| formula | space group | method | average volume of arsenic atoms by Bader partitioning [Å³] | average volume of tellurium atoms by Bader partitioning [Å³] | average volume of oxygen atoms by Bader partitioning [Å³] |
|---|---|---|---|---|---|
| AsTeO₅ | C2/c | DFT (r2SCAN) | 7.9 | 10.8 | 16.2 |